First-principles data

La4Sn2O in I4/mmm, tetragonal, (100) surface, thickness t = 12.1 Å by DFT (LDA) => near-Fermi-level density of states (DOS, window half-width ≈ 0.2 eV) 1.090 states/eV per atom
ScFe4As2 in P4_2/mnm, tetragonal, (100) surface, thickness t = 10.4 Å by MGGAC => near-Fermi-level density of states (DOS, window half-width ≈ 0.2 eV) 0.568 states/eV per atom, spin polarization near the Fermi level -38.20 %, maximum site-projected spin moment 2.904 μB
SrMg2Zn2 in I4/mmm, tetragonal, (100) surface, thickness t = 11.0 Å by DFT-r2SCAN => near-Fermi-level density of states (DOS, window half-width ≈ 0.2 eV) 0.560 states/eV per atom
Mn3Sb2 in R-3m, rhombohedral, (10-11) surface, thickness t = 13.4 Å by DFT-r2SCAN => near-Fermi-level density of states (DOS, window half-width ≈ 0.2 eV) 0.520 states/eV per atom, spin polarization near the Fermi level -22.06 %, maximum site-projected spin moment 4.189 μB
Mg2HfGa5 in I4/mmm, (100) surface, 8.0 Å film by DFT-HSE06 => near-Fermi-level density of states (DOS, window half-width ≈ 0.2 eV) 0.406 states/eV per atom
ScPtGa in Pnma, orthorhombic, (010) surface, thickness t = 4.3 Å by DFT-r2SCAN => near-Fermi-level density of states (DOS, window half-width ≈ 0.2 eV) 0.684 states/eV per atom
Sn3Sb2As in I4/mmm, tetragonal, (110) surface, thickness t = 12.0 Å by HSE12 => near-Fermi-level density of states (DOS, window half-width ≈ 0.2 eV) 0.303 states/eV per atom
karelianite (V2O3), (10-11) surface, thickness t = 6.0 Å by BEEF-vdW => near-Fermi-level density of states (DOS, window half-width ≈ 0.2 eV) 0.391 states/eV per atom, spin polarization near the Fermi level 99.78 %, maximum site-projected spin moment 2.132 μB
InAl5 in P4/mmm, (110) surface, 10.4 Å film by GAM => near-Fermi-level density of states (DOS, window half-width ≈ 0.2 eV) 0.425 states/eV per atom
BaPdCuSi in R3m, rhombohedral, (11-20) surface, thickness t = 4.2 Å by DFT-r2SCAN => near-Fermi-level density of states (DOS, window half-width ≈ 0.2 eV) 0.619 states/eV per atom
TiTe in P4/nmm, tetragonal, 2D form, layer count 2 by HISS => near-Fermi-level density of states (DOS, window half-width ≈ 0.2 eV) 0.444 states/eV per atom
YIr3 in C2/m, monoclinic, (100) surface, thickness t = 12.9 Å by DFT-HSE06 => near-Fermi-level density of states (DOS, window half-width ≈ 0.2 eV) 0.629 states/eV per atom
Sc3AgAl3Ge2 in P-62m, hexagonal by r2SCAN+D3(BJ) => near-Fermi-level density of states (DOS, window half-width ≈ 0.2 eV) 0.512 states/eV per atom
Hf2RuSi2 in C2/m, (010) surface, 8.0 Å film by DFT-HSE06 => near-Fermi-level density of states (DOS, window half-width ≈ 0.2 eV) 0.498 states/eV per atom
FeCo3Ni2 in P3m1, trigonal by DFT-r2SCAN => near-Fermi-level density of states (DOS, window half-width ≈ 0.2 eV) 0.820 states/eV per atom, spin polarization near the Fermi level -67.91 %, maximum site-projected spin moment 2.816 μB
Sc4Pd2AuIn in R-3m, (11-20) surface, 11.8 Å film by WC => near-Fermi-level density of states (DOS, window half-width ≈ 0.2 eV) 0.778 states/eV per atom
MgLaPd4In2 in R-3m, rhombohedral, (11-20) surface, thickness t = 6.8 Å by DFT (LDA) (remark: doubtful) => near-Fermi-level density of states (DOS, window half-width ≈ 0.2 eV) 0.576 states/eV per atom
CsBiN in C2/m, monoclinic, (110) surface, thickness t = 9.2 Å by vdW-DF3-opt2 (remark: doubtful) => near-Fermi-level density of states (DOS, window half-width ≈ 0.2 eV) 0.391 states/eV per atom
Mg2Rh3Si in Cmmm, (010) surface, 12.7 Å film by DFT-PBEsol => near-Fermi-level density of states (DOS, window half-width ≈ 0.2 eV) 0.363 states/eV per atom
Ti4SiC2Sb in P-6m2 by DFT-HSE06 => near-Fermi-level density of states (DOS, window half-width ≈ 0.2 eV) 0.405 states/eV per atom
IrPt2 in P-3m1, trigonal, (10-10) surface, thickness t = 7.2 Å by DFT-r2SCAN (remark: doubtful) => near-Fermi-level density of states (DOS, window half-width ≈ 0.2 eV) 1.321 states/eV per atom
Ni2GaSi in P4/mmm, tetragonal by DFT-HSE06 => near-Fermi-level density of states (DOS, window half-width ≈ 0.2 eV) 0.177 states/eV per atom, mean carrier speed at the Fermi energy 10.49 10⁵ m/s
TiIrAu in C2/m, monoclinic, (100) surface, thickness t = 8.7 Å by DFT-PBEsol => near-Fermi-level density of states (DOS, window half-width ≈ 0.2 eV) 0.877 states/eV per atom
V5WRu4 in P4/mmm, tetragonal, (110) surface, thickness t = 6.3 Å by r2SCAN+SOC => near-Fermi-level density of states (DOS, window half-width ≈ 0.2 eV) 0.892 states/eV per atom
NaFeP in P4/nmm, tetragonal, (100) surface, thickness t = 11.3 Å by DFT-HSE06 => near-Fermi-level density of states (DOS, window half-width ≈ 0.2 eV) 0.202 states/eV per atom, spin polarization near the Fermi level 51.73 %, maximum site-projected spin moment 2.947 μB
TiNb2Ga2, (100) film, about 14 Å thick (on the ordered crystal's own axes) by DFT-r2SCAN (remark: doubtful: the cells may be in different spin or electronic states, so their differences needn't come from the stated change) => near-Fermi-level density of states (DOS, window half-width ≈ 0.2 eV) 0.885 states/eV per atom
Ti6RhCu in I4/mmm by DFT-r2SCAN => near-Fermi-level density of states (DOS, window half-width ≈ 0.2 eV) 0.917 states/eV per atom
Hf2Ni2Zn3 in C2/m, monoclinic by DFT (LDA) => near-Fermi-level density of states (DOS, window half-width ≈ 0.2 eV) 0.584 states/eV per atom
TaMnCo2 in Fm-3m, cubic, (110) surface, thickness t = 4.2 Å by r2SCAN+rVV10 => near-Fermi-level density of states (DOS, window half-width ≈ 0.2 eV) 0.857 states/eV per atom, spin polarization near the Fermi level -21.00 %, maximum site-projected spin moment 3.822 μB
RuCo2Al3 in P4/mmm, tetragonal, (110) surface, thickness t = 8.2 Å by DFT-PBEsol => near-Fermi-level density of states (DOS, window half-width ≈ 0.2 eV) 0.877 states/eV per atom
Mg6Ga5Al in Immm, orthorhombic, (001) surface, thickness t = 19.2 Å by DFT-r2SCAN (remark: doubtful) => near-Fermi-level density of states (DOS, window half-width ≈ 0.2 eV) 0.360 states/eV per atom
WMo2Cr in P4mm, tetragonal, (110) surface, thickness t = 6.5 Å by DFT-HSE06 => near-Fermi-level density of states (DOS, window half-width ≈ 0.2 eV) 0.561 states/eV per atom